Calculated properties

BaCa3ZnTe5 [Cm] by PET-OMAD-S+D3(BJ) (machine-learned potential) => E_f -1.3 eV per atom
ScTiB4 [P6/mmm] by GGA-PBEsol (remark: doubtful: two programs disagree under PBEsol) => phonon-limited in-plane resistivity ρab at 300 K 6.097 uOhm cm, e-ph resistivity at 300 K (I ∥ c) 7.431 uOhm cm
Ge5Si2C [Cmm2], under an applied pressure of 8 GPa by r²SCAN => minimum optical phonon frequency ω_min at the Γ point (imaginary modes negative) 87.61 cm^-1
CoNiW2As4 [P-3m1] by r²SCAN+rVV10 => density of states within about 0.2 eV of the Fermi energy 0.345 states/eV per atom
KNa2Au3P2 [R-3m], under +3% shear between [1-100] and [0001] by PET-MAD-S 1.6 (machine-learned potential) => minimum optical phonon frequency ω_min at the Γ point (imaginary modes negative) 42.18 cm^-1
Li2PbGeTe2SSe [Cm] by r²SCAN (remark: doubtful) => me* 0.80 m0
PdNi2Al [P4/mmm], -0.5% uniaxial strain along [001] by rSCAN => theoretical energy band gap 0.0 eV
Ca4LaYSe6 [C2/m] by r²SCAN => average nearest-neighbor distance around La (CN = 6) 3.033 Å, average nearest-neighbor distance around Y (CN = 6) 2.935 Å
Ta3AlC [Cmcm] by r²SCAN => E_f -0.5 eV per atom
Na2CuAsS4 [I-42m] by LDA => average volume per atom 22 A^3/atom
HfAu [P4/nmm], lattice parameters set to TaAu values by MS-B86bl => density of states within about 0.2 eV of the Fermi energy 0.602 states/eV per atom
V2Al [Cmcm], (010) biaxial strain, ε = +2% by AM05 => theoretical energy band gap 0.0 eV
TiV5Al2C4 [P3m1] by PET-OMAD-S (machine-learned potential) => elastic constant C44 143.7 GPa, Voigt-Reuss-Hill Poisson ratio ν_VRH 0.217, polycrystalline P-wave velocity 8.345 km s⁻¹, transverse sound velocity vt of the polycrystalline aggregate 5.015 km s⁻¹, elastic Debye temperature θD 742.2 K
Ca2CuZn [R3m] by HSE06+D3(BJ) (remark: without LO-TO splitting) => highest phonon wavenumber at q = 0 (without LO–TO splitting) 201 cm^-1
half-Heusler TiPtGe [F-43m], (110) biaxial strain, ε = -1.5% by mBEEF => average volume per atom 17 A^3/atom
Na2Fe2OTe2 [I4/mmm] by LDA => density of states within about 0.2 eV of the Fermi energy 0.854 states/eV per atom, spin polarisation in the vicinity of the Fermi level -34.75 %, highest spin magnetic moment among all atomic sites 3.258 μ_B